Compound  System  Method  Remark  Result
organosilicate glass (SiCOH) with one methyl group to each Si (modelled as Si22C22O33H66)  reaction Si-O + HCl → Si-Cl + H-O of one molecule with one Si-O bond, at one 1.64 Å bond picked for a low transition state, with the attacked Si bonded to O at 1.62, O at 1.64, O at 1.65 and C at 1.84 Å, and the leaving O to 2 Si at an angle of 127° to the bond, in the product  r2SCAN+rVV10  the glass is a bond-switching model  Si(attacked)–O(leaving) distance 3.51 Å; Si–Cl distance (attacked atom to the molecule's Cl) 2.09 Å; d(Cl_molecule–H_transferred) 2.36 Å; internuclear distance r from the migrating H to the leaving-group O 0.97 Å
amorphous SiO₂ with one OH group per six Si atoms (Si₃₆O₇₅H₆ model)  reaction Si-O + H2 → Si-H + H-O of one molecule with one Si-O bond, at one 1.63 Å bond picked for a low transition state, with the attacked Si bonded to 4 O, and the leaving O to 2 Si at an angle of 138° to the bond, in the product  r2SCAN+rVV10  the glass is a bond-switching model  Si(attacked)–O(leaving) distance 2.53 Å; internuclear distance r between the target silicon and the molecule's hydrogen atom that attacks it 1.46 Å; attacking hydrogen–transferred hydrogen separation 2.41 Å; internuclear distance r from the migrating H to the leaving-group O 0.97 Å
amorphous Hf2Si2O5N2  reaction Si-O + H2O → Si-OH + H-O of one molecule with one Si-O bond, at one 1.62 Å bond picked for a low transition state and for a low product, with the attacked Si bonded to 3 O and 1 N, and the leaving O to 2 Si at an angle of 132° to the bond, at the transition state  r2SCAN+rVV10  a learned potential made the glass; other bonds change too  Si(attacked)–O(leaving) distance 1.96 Å; Si–O distance (attacked atom to the molecule's O) 2.07 Å; d(O_molecule–H_transferred) 1.56 Å; internuclear distance r from the migrating H to the leaving-group O 1.01 Å
borophosphosilicate glass with a 3:2:14 molar ratio of boron to phosphorus to silicon (model composition Si₂₈B₆P₄O₇₅)  reaction Si-O + H2O → Si-OH + H-O of one molecule with one Si-O bond, at one 1.61 Å bond picked as typical, with the attacked Si bonded to 4 O, and the leaving O to 2 Si at an angle of 144° to the bond, in the product  r2SCAN+rVV10  the glass is a bond-switching model  Si(attacked)–O(leaving) distance 3.11 Å; Si–O distance (attacked atom to the molecule's O) 1.62 Å; d(O_molecule–H_transferred) 1.64 Å; internuclear distance r from the migrating H to the leaving-group O 0.99 Å
organosilicate glass (SiCOH) with 25% of its bridges as Si-CH₂-Si (Si₃₂C₁₆O₄₈H₃₂ model)  reaction Si-O + HCl → Si-Cl + H-O of one molecule with one Si-O bond, at one 1.63 Å bond picked for a low transition state, with the attacked Si bonded to 3 O and 1 C, and the leaving O to 2 Si at an angle of 130° to the bond, at the transition state  r2SCAN+rVV10  the glass is a bond-switching model; the attacked bond doesn't fully break  Si(attacked)–O(leaving) distance 1.85 Å; Si–Cl distance (attacked atom to the molecule's Cl) 2.53 Å; d(Cl_molecule–H_transferred) 1.85 Å; internuclear distance r from the migrating H to the leaving-group O 1.01 Å
phosphosilicate glass with one P to eight Si (modelled as Si32P4O74)  reaction Si-O + H2O → Si-OH + H-O of one molecule with one Si-O bond, at one 1.6 Å bond picked as typical, with the attacked Si bonded to 4 O, and the leaving O to 2 Si at an angle of 161° to the bond, in the product  r2SCAN+rVV10  the glass is a bond-switching model  Si(attacked)–O(leaving) distance 2.46 Å; Si–O distance (attacked atom to the molecule's O) 1.67 Å; d(O_molecule–H_transferred) 3.22 Å; internuclear distance r from the migrating H to the leaving-group O 0.98 Å
Si₃₀B₈O₇₂ model of borosilicate glass with four B for every 15 Si  reaction Si-O + HF → Si-F + H-O of one molecule with one Si-O bond, at one 1.62 Å bond picked for a low transition state, with the attacked Si bonded to 4 O, and the leaving O to 2 Si at an angle of 130° to the bond, in the product  r2SCAN+rVV10  the glass is a bond-switching model; the attacked bond doesn't fully break  Si(attacked)–O(leaving) distance 1.82 Å; Si–F distance (attacked atom to the molecule's F) 1.70 Å; d(F_molecule–H_transferred) 2.16 Å; internuclear distance r from the migrating H to the leaving-group O 1.01 Å
Si₃₆F₈O₆₈ model of FSG (SiOF) containing 7 atom % F  reaction Si-O + NH3 → Si-NH2 + H-O of one molecule with one Si-O bond, at one 1.62 Å bond picked as typical, with the attacked Si bonded to 4 O, and the leaving O to 2 Si at an angle of 141° to the bond, in the product  r2SCAN+rVV10  the glass is a bond-switching model  Si(attacked)–O(leaving) distance 3.36 Å; Si–N distance (attacked atom to the molecule's N) 1.72 Å; d(N_molecule–H_transferred) 1.71 Å; internuclear distance r from the migrating H to the leaving-group O 1.00 Å
Al₂SiO₅ in non-crystalline form  reaction Si-O + H2O → Si-OH + H-O of one molecule with one Si-O bond, at one 1.61 Å bond picked for a low transition state, with the attacked Si bonded to 4 O, and the leaving O to 1 Si and 1 Al at an angle of 122° to the bond, in the product  r2SCAN+rVV10  a learned potential made the glass; other bonds change too; the attacked bond doesn't fully break  Si(attacked)–O(leaving) distance 1.74 Å; Si–O distance (attacked atom to the molecule's O) 2.01 Å; d(O_molecule–H_transferred) 2.12 Å; internuclear distance r from the migrating H to the leaving-group O 0.97 Å
amorphous SiO2  reaction Si-O + NH3 → Si-NH2 + H-O of one molecule with one Si-O bond, at one 1.63 Å bond picked as typical, with the attacked Si bonded to 4 O, and the leaving O to 2 Si at an angle of 125° to the bond, at the transition state  r2SCAN+rVV10  a learned potential made the glass  Si(attacked)–O(leaving) distance 2.27 Å; Si–N distance (attacked atom to the molecule's N) 1.77 Å; d(N_molecule–H_transferred) 1.80 Å; internuclear distance r from the migrating H to the leaving-group O 0.99 Å
OSG network (SiCOH) of composition Si₃₀C₁₀O₅₅H₃₀ with a third as many CH3 groups as silicon atoms  reaction Si-O + NH3 → Si-NH2 + H-O of one molecule with one Si-O bond, at one 1.62 Å bond picked for a low transition state, with the attacked Si bonded to 4 O, and the leaving O to 2 Si at an angle of 122° to the bond, with the molecule beside it, before it reacts  r2SCAN+rVV10  the glass is a bond-switching model; the starting state may be no true minimum  Si(attacked)–O(leaving) distance 1.62 Å; Si–N distance (attacked atom to the molecule's N) 5.08 Å; d(N_molecule–H_transferred) 1.02 Å; internuclear distance r from the migrating H to the leaving-group O 4.27 Å
Si₄₂C₁₀O₆₄ model of amorphous silicon oxycarbide containing 9 at.% carbon and no hydrogen  reaction Si-O + H2O → Si-OH + H-O of one molecule with one Si-O bond, at one 1.67 Å bond picked for a low transition state, with the attacked Si bonded to 4 O, and the leaving O to 2 Si at an angle of 133° to the bond, in the product  r2SCAN+rVV10  the glass is a bond-switching model  Si(attacked)–O(leaving) distance 3.22 Å; Si–O distance (attacked atom to the molecule's O) 1.60 Å; d(O_molecule–H_transferred) 3.40 Å; internuclear distance r from the migrating H to the leaving-group O 0.97 Å
organosilicate glass (SiCOH) with two methyl groups to three Si (modelled as Si27C18O45H54)  reaction Si-O + H2 → Si-H + H-O of one molecule with one Si-O bond, at one 1.63 Å bond picked for a low product, with the attacked Si bonded to 3 O and 1 C, and the leaving O to 2 Si at an angle of 140° to the bond, in the product  r2SCAN+rVV10  the glass is a bond-switching model  Si(attacked)–O(leaving) distance 3.90 Å; internuclear distance r between the target silicon and the molecule's hydrogen atom that attacks it 1.48 Å; attacking hydrogen–transferred hydrogen separation 2.84 Å; internuclear distance r from the migrating H to the leaving-group O 0.97 Å
amorphous SiO_x (x = 1.75) in a supercell of composition Si₄₀O₇₀  reaction Si-O + H2O → Si-OH + H-O of one molecule with one Si-O bond, at one 1.62 Å bond picked as typical, with the attacked Si bonded to 4 O, and the leaving O to 2 Si at an angle of 125° to the bond, in the product  r2SCAN+rVV10  the glass is a bond-switching model  Si(attacked)–O(leaving) distance 3.13 Å; Si–O distance (attacked atom to the molecule's O) 1.61 Å; d(O_molecule–H_transferred) 2.81 Å; internuclear distance r from the migrating H to the leaving-group O 0.97 Å
Zn₂SiO₄ in non-crystalline form  reaction Si-O + HF → Si-F + H-O of one molecule with one Si-O bond, at one 1.63 Å bond picked as typical, with the attacked Si bonded to 4 O, and the leaving O to 1 Si and 2 Zn at angles of 122° and 129° to the bond, at the transition state  r2SCAN+rVV10  a learned potential made the glass; other bonds change too; a higher saddle may lie on the way  Si(attacked)–O(leaving) distance 1.90 Å; Si–F distance (attacked atom to the molecule's F) 1.69 Å; d(F_molecule–H_transferred) 1.78 Å; internuclear distance r from the migrating H to the leaving-group O 0.98 Å
La₂Si₂O₇ in non-crystalline form  reaction Si-O + H2O → Si-OH + H-O of one molecule with one Si-O bond, at one 1.59 Å bond picked for a low transition state, with the attacked Si bonded to 4 O, and the leaving O to 1 Si and 2 La at angles of 105° and 141° to the bond, in the product  r2SCAN+rVV10  a learned potential made the glass; other bonds change too; the attacked bond doesn't fully break  Si(attacked)–O(leaving) distance 1.72 Å; Si–O distance (attacked atom to the molecule's O) 1.83 Å; d(O_molecule–H_transferred) 3.36 Å; internuclear distance r from the migrating H to the leaving-group O 0.97 Å
Si₂N₂O in non-crystalline form  reaction Si-O + H2O → Si-OH + H-O of one molecule with one Si-O bond, at one 1.63 Å bond picked for a low transition state, with the attacked Si bonded to 3 O and 1 N, and the leaving O to 2 Si at an angle of 120° to the bond, with the molecule beside it, before it reacts  r2SCAN+rVV10  a learned potential made the glass  Si(attacked)–O(leaving) distance 1.67 Å; Si–O distance (attacked atom to the molecule's O) 1.91 Å; d(O_molecule–H_transferred) 0.98 Å; internuclear distance r from the migrating H to the leaving-group O 2.45 Å
Si₄O₅N₂ in non-crystalline form  reaction Si-O + NH3 → Si-NH2 + H-O of one molecule with one Si-O bond, at one 1.61 Å bond picked as typical, with the attacked Si bonded to 3 O and 1 N, and the leaving O to 2 Si at an angle of 131° to the bond, in the product  r2SCAN+rVV10  a learned potential made the glass; the attacked bond doesn't fully break  Si(attacked)–O(leaving) distance 1.94 Å; Si–N distance (attacked atom to the molecule's N) 1.69 Å; d(N_molecule–H_transferred) 2.52 Å; internuclear distance r from the migrating H to the leaving-group O 0.97 Å
Y₂Si₂O₇ in non-crystalline form  reaction Si-O + H2O → Si-OH + H-O of one molecule with one Si-O bond, at one 1.62 Å bond picked as typical, with the attacked Si bonded to 4 O, and the leaving O to 1 Si and 2 Y at angles of 96° and 122° to the bond, in the product  r2SCAN+rVV10  a learned potential made the glass; other bonds change too; the molecule splits at another bond first; the attacked bond doesn't fully break  Si(attacked)–O(leaving) distance 1.79 Å; Si–O distance (attacked atom to the molecule's O) 1.83 Å; d(O_molecule–H_transferred) 3.13 Å; internuclear distance r from the migrating H to the leaving-group O 0.99 Å
CaMgSi₂O₆ in non-crystalline form  reaction Si-O + H2O → Si-OH + H-O of one molecule with one Si-O bond, at one 1.68 Å bond picked as typical, with the attacked Si bonded to 4 O, and the leaving O to 2 Si and 1 Ca at angles of 89° and 124° to the bond, in the product  r2SCAN+rVV10  a learned potential made the glass; other bonds change too  Si(attacked)–O(leaving) distance 3.22 Å; Si–O distance (attacked atom to the molecule's O) 1.68 Å; d(O_molecule–H_transferred) 2.65 Å; internuclear distance r from the migrating H to the leaving-group O 0.98 Å